We ran r2SCAN on Hf18Mo8B3 (C2/m) and found that its ρ_calc is 12.29 g/cm³, its E_compound − E_competing phases is 36 meV atom⁻¹, its cohesive energy is 6.35 eV atom⁻¹ and its electronic density of states at the Fermi level N(E_F) is 0.63 per eV per atom.
We ran r2SCAN+rVV10 with HSE06 band edges on the BaSnF6(01-12)/CaPtO3(010) heterojunction and found that its valence band discontinuity ΔE_v (positive if higher in BaSnF6) is -4.00 eV and its conduction band discontinuity ΔE_c (positive if higher in BaSnF6) is 0.641 eV.
We ran r2SCAN+rVV10 on the Sr-terminated SrHfO3(101)/Zr(0001) interface (remark: this method failed a lab check: a work of adhesion's change between two substrates) and found that its interface separation energy is 1.69 J/m², its work of adhesion (capped at twice the metal surface energy) is 1.69 J/m² and its contact angle is 97.8 degrees.
We ran r2SCAN on Mg2NiO4 (Cmmm) and found that its mean atomic volume is 9.9 Å³ per atom.
When the Li2S(110)/Ga2Se3(010) heterojunction is calculated with r2SCAN+rVV10 with HSE06 band edges, the valence band discontinuity ΔE_v (positive if higher in Li2S) is -0.960 eV and the conduction band discontinuity ΔE_c (positive if higher in Li2S) is 1.31 eV.
We ran r2SCAN with HSE06 band edges on K on BP(001) (remark: this method failed a lab check: a barrier's change between two contacts on one III–V crystal; this method failed a lab check: a barrier's change between two nitrides or other such compounds on Si or Ge) and found that its n-type SBH is 1.60 eV and its p-type SBH is 0.345 eV.
We ran r2SCAN+rVV10 with HSE06 band edges on the baddeleyite-type ZrO2(−111)/Fe(110) interface and found that its n-type SBH is 1.38 eV.
We ran r2SCAN+rVV10 on Ba3LaN2Br (R3m) (remark: the magnetic order is undecided) and found that its magnetic moment is 0.05 μ_B/atom.
When CaO2H2(0001)/SrGd2O4(100) is calculated with r2SCAN+rVV10, the work of separation per unit area is 0.816 J/m², the minimum interfacial distance is 0.994 angstrom and the interface dipole potential is 0.134 eV.
We ran r2SCAN+rVV10 with HSE06 band edges on the NaI(110)/ZnSnSb2(110) heterojunction, fit 2 and found that its valence band discontinuity ΔE_v (positive if higher in NaI) is -2.44 eV and its conduction band discontinuity ΔE_c (positive if higher in NaI) is 1.66 eV.
We ran r2SCAN on Ni3Be2ZnGe (Cmcm) and found that its calculated band gap E_g is 0.00 eV.
When P63mc ZnO(10-10) on Pna21 MgGeN2(100), fit 2 is calculated with r2SCAN+rVV10 with HSE06 band edges, the valence band discontinuity ΔE_v (positive if higher in ZnO) is -0.503 eV and the conduction band discontinuity ΔE_c (positive if higher in ZnO) is -2.15 eV.